compound, symmetry, system, theory, remark, result, experimental value
Ga4CO4, Cmc21, -, r2SCAN meta-GGA, -, one-third of the trace of the high-frequency dielectric tensor 3.799; mean long-wavelength refractive index 1.949, -
BrCl5Rb2Ti, "I4mm, no. 107", -, DFT (PBEsol), -, one-third of the trace of the high-frequency dielectric tensor 3.558; mean long-wavelength refractive index 1.886; extraordinary minus ordinary refractive index 0.046, -
O9SnSr3Ti2, "P-3m1, no. 164", -, AK13, -, one-third of the trace of the high-frequency dielectric tensor 4.788; mean long-wavelength refractive index 2.188; extraordinary minus ordinary refractive index -0.023, -
Sn3PbF4Br4, Cm, -, SOGGA, -, one-third of the trace of the high-frequency dielectric tensor 5.505; mean long-wavelength refractive index 2.346, -
ditantalum pentoxide (Ta2O5), "Pmmn, no. 59", -, r2SCAN+D3(BJ), -, one-third of the trace of the high-frequency dielectric tensor 4.724; mean long-wavelength refractive index 2.174, "Ta2O5 (phase not stated): electronic permittivity = 4.84 (refractive index squared), refractive index = 2.28 (at 400 nm)"
CaN4SrTi2, "P4mm, no. 99", -, r2SCAN+D3(BJ)-ATM, doubtful, one-third of the trace of the high-frequency dielectric tensor 7.370; mean long-wavelength refractive index 2.715, -
Al2S2Se, "I4_1md, no. 109", -, DFT-LDA, -, one-third of the trace of the high-frequency dielectric tensor 5.076; mean long-wavelength refractive index 2.253; extraordinary minus ordinary refractive index -0.059, -
NiO6SrTe, "P312, no. 149", "(0001) biaxial strain, ε = +2.4%", PBEsol+U, -, one-third of the trace of the high-frequency dielectric tensor 5.538; mean long-wavelength refractive index 2.353, -
CdSeTe3Zn3, "R3m, no. 160", -, DFT (PBEsol), doubtful, one-third of the trace of the high-frequency dielectric tensor 8.808; mean long-wavelength refractive index 2.968, -
Ba3O4Zn, "R-3c, no. 167", -, DFT (PBEsol), -, one-third of the trace of the high-frequency dielectric tensor 4.408; mean long-wavelength refractive index 2.100; extraordinary minus ordinary refractive index -0.043, -
BeMgZn2S4, P-42m, -, DFT (PBEsol), -, one-third of the trace of the high-frequency dielectric tensor 5.420; mean long-wavelength refractive index 2.328; extraordinary minus ordinary refractive index 0.000, -
GeLu2MgO6, "R3, no. 146", at the lattice parameters of MgIn2GeO6, r2SCAN+D3(BJ)-ATM, -, one-third of the trace of the high-frequency dielectric tensor 3.821; mean long-wavelength refractive index 1.955; extraordinary minus ordinary refractive index -0.029, -
K2NiF4-type Ca2SiO4, I4/mmm, +0.8% uniaxial strain along [110], PBEsol+D3(BJ), -, one-third of the trace of the high-frequency dielectric tensor 3.796; mean long-wavelength refractive index 1.948, "unstrained Ca2SiO4 (larnite): refractive index = 1.715 (at 589 nm, single tabulated value)"
Ba3GeO5, "P-43m, no. 215", -, DFT (PBEsol), -, one-third of the trace of the high-frequency dielectric tensor 3.750; mean long-wavelength refractive index 1.937; extraordinary minus ordinary refractive index 0.000, "Ba3GeO5 (tetragonal): refractive index = 1.91 (at 589 nm, greatest principal value)"
Cl3Cs2FH2, "Fmm2, no. 42", uniaxial [100] strain of +2.4%, DFT (PBEsol), -, one-third of the trace of the high-frequency dielectric tensor 2.427; mean long-wavelength refractive index 1.558, -
Ga4Se3Te3, "P1, no. 1", -, r2SCAN+D4, -, one-third of the trace of the high-frequency dielectric tensor 7.921; mean long-wavelength refractive index 2.814, -